| Crystal | System | Theory | Remark | E<sub>t</sub> − E<sub>v</sub> (+2/+1), 4H-SiC [eV] |
|---|---|---|---|---|
| Si on C's site near the interface of nitrided SiO2 on the polar faces of 4H-SiC | 0.4 Å into the 4H-SiC from interface 2, the C face, (000-1), of 4H-SiC against nitrided SiO2, at a site bonded to 1 O + 3 Si | r²SCAN | one site in one model; one charge is only metastable; includes a wider rearrangement of the stack; not converged with the cell's size; the same calculation in HSE06 missed its lab check | -0.71 |